Computed values

Within r2SCAN, a Ru atom (bonded to 12 Ru at 2.63 to 2.72 Å; 4.2 Å into the electrode from the electrode's outer plane) in a stack of Ru(0001)/a-SiO2/Ru(0001) (+1.1 O/nm²) (remark: one small model of the interface) is found to have a ground-state Bader charge of Ru of -0.01 e.
Within LDA, the tetragonal polymorph of ZrO2 (P42/nmc) (clamped to the polar phase's (001) plane at -2% biaxial strain, in its own lowest orientation) (remark: the same calculation in r2SCAN+rVV10 missed its lab check) is found to have a total energy relative to the ferroelectric orthorhombic (Pca2_1) film of -4.6 meV per formula unit.
wurtzite ZnO co-doped with Li (8.33% of cation sites) and Ga (8.33% of cation sites) (stress-free, one quasi-random Zn40Li4Ga4O48 cell) was studied in r²SCAN+rVV10, where its mean Z*⊥(O), perpendicular to c equals -2.04 e and its mean c-axis Born effective charge of O equals -2.07 e.
Nitrogen-site silicon in w-aluminum nitride (charge +1, spin 1, about Cs symmetry) was studied in DD-PBE0 on HSE06 geometries (remark: such values missed their lab check; not corrected for spin contamination), where its spin-spin contribution to the zero-field splitting D equals 4487 MHz and its magnitude of the transverse zero-field splitting from dipolar spin-spin coupling alone equals 177 MHz.
Within harmonic transition-state theory on r²SCAN+rVV10//rev-vdW-DF2, the reaction CCHCHC(C)CC* → CCHCHC(C)C* + C* on Ir(211) (remark: the same calculation in rev-vdW-DF2 missed its lab check on barriers) is found to have a base-10 logarithm of the forward reaction rate constant in s⁻¹ at 200 °C of -6.0, a base-10 logarithm of the forward reaction rate constant in s⁻¹ at 300 °C of -2.7, a base-10 logarithm of the forward reaction rate constant in s⁻¹ at 400 °C of -0.4 and a log10 of the reverse rate constant in s⁻¹ at 300 °C, per site at unit coverages of -6.2.
The reaction PH3(g) → PH2* + H* (dissociative adsorption) at the two atoms of one dimer (bare Si and bare Si) on clean Si(001)-2×1, calculated in a cell of four dimers (1.18 nm² cell) was studied in transition-state theory on r²SCAN+rVV10 (remark: this method missed its lab check on barriers), where its log10 r (r in s⁻¹ per free site), from the gas phase at 1 Torr and 1000 °C equals 4.6, its log k (base 10, s⁻¹) referenced to the adsorbed state, T = 400 °C equals 7.8, its log k (base 10, s⁻¹) referenced to the adsorbed state, T = 600 °C equals 8.9, its log k (base 10, s⁻¹) referenced to the adsorbed state, T = 800 °C equals 9.6 and its log k (base 10, s⁻¹) referenced to the adsorbed state, T = 1000 °C equals 10.1.
Within r²SCAN+rVV10, Mo(CO)6 adsorbed on a full inhibitor layer of butyltrihydroxysilane (bound by Si(nBu)(OH)3 + OH* → SiC4H11O3* + H2O; 3.6 per nm²), less one molecule per cell, on amorphous Al2O3 surface with an OH density of 7.2 nm⁻² (1.11 nm² cell) (remark: one patch of a glass that a learned potential made; the reference layer relaxed to a lower form; the slab has a lower form) is found to have a minimum O(molecule)–H(surface) distance of 2.13 Å, a height of the precursor Mo atom above the topmost heavy atom of the undisturbed layer of -0.6 Å and a net Bader charge of the adsorbed molecule of -0.03 e.
Within transition-state theory on rev-vdW-DF2//r²SCAN+rVV10, the reaction [C6H15O3Si]* + MoO2Cl2 → Cl* + [C6H15O3Si]MoO2Cl* at a full inhibitor layer of trimethoxy(propyl)silane (bound by Si(nPr)(OMe)3 → SiC6H15O3* + ½ H2; 1.9 per nm²) on clean (0001) surface of ruthenium (1.57 nm² cell, gas at 10 Pa) (remark: not checked against measurements; from a constrained structure, not a true saddle; the adsorbed precursor is ionized, so this holds only at about one per cell; the top may be a constrained point on the way into the layer; with estimated vibrations) is found to have a log10 k_fwd (k_fwd in s⁻¹, adsorbed reactant) at 400 °C of 5.8.
Within LDA on PBEsol geometries, vacancies created by randomly removing Hf atoms in HfSi2 (hafnium disilicide) in Cmcm, orthorhombic (5.9 per 100 lattice sites, or 18% of the Hf sites) is found to have a N(EF) of 0.27 states/(eV atom).
The reaction Si-CH3 + HCl → Si-Cl + CH4 of one molecule with one Si-CH3 bond in low-k organosilicate glass (SiCOH) with a 2:3 CH3:Si ratio (Si27C18O45H54 supercell) (mean over 3 typical bonds) was studied in r²SCAN+rVV10 (remark: this method missed its lab check on reaction energies; the glass is a bond-switching model), where its ΔE_rxn (vs. free molecule + empty glass, by-product removed to the gas phase, negative = favourable) equals -1.07 eV.
Within DD-PBE0 on HSE06 geometries, a defect pair of gallium-site silicon and a vacant gallium site in wurtzite gallium nitride in P63mc, hexagonal (charge -1, spin 1/2, about C1 symmetry, nucleus: Ga with 4 N at 1.92 to 1.96 Å, 1.92 Å from the atom with the most spin, the lower in isotropic coupling's size of 2 such) (remark: the isotropic part lacks core polarization) is found to have an isotropic hf interaction constant a of ⁶⁹Ga of -97.1 MHz and a Ga-69 dipolar hyperfine constant A_dip (A∥ = A_iso + 2A_dip) of 0.91 MHz.
An O atom (bonded to 2 In and 1 Ga; 3.39 Å from the defect) at interstitial H (charge -1; as H on metal; nearest metals In at 1.8 Å, In at 2.2 Å, Zn at 2.4 Å, In at 2.5 Å and In at 3.1 Å) in amorphous 4:2:3 indium-gallium-zinc oxide was studied in HSE06 on r²SCAN geometries (remark: such values missed their lab check; a learned potential made the glass; usually not the lowest form at this charge), where its ¹⁷O quadrupole coupling constant (C_Q) equals 4.68 MHz.